DFT results

Formula  Case  Theory  Remark  Result
freestanding (100) film of orthorhombic TiO$_{2}$ (brookite, space group Pbca) with a thickness of 10 cation layers  indexed on a 9.2 × 5.4 × 5.1 Å cell, bare  r2SCAN+rVV10  not checked against measurements  mean cation Bader charge in cation layer 1 (counted from the surface, mean of both faces) 2.24 e; mean cation Bader charge in cation layer 2 (counted from the surface, mean of both faces) 2.35 e; mean cation Bader charge in cation layer 3 (counted from the surface, mean of both faces) 2.35 e; mean cation Bader charge in cation layer 4 (counted from the surface, mean of both faces) 2.35 e; mean cation Bader charge in cation layer 5 (counted from the surface, mean of both faces) 2.35 e
NbSi$_{2}$(10$\bar{1}$2) slab with one B atom substituted at the Nb site 1.2 Å below its Si-terminated surface  B relaxes off the site  r2SCAN+rVV10 on rescaled rev-vdW-DF2 geometries  the same calculation in rev-vdW-DF2 missed its lab check on pure metals; metastable, as the impurity lies lower away from the site  substitution energy (B taken from gaseous BH3 minus 3/2 H2, Nb returned to solid Nb) 2.54 eV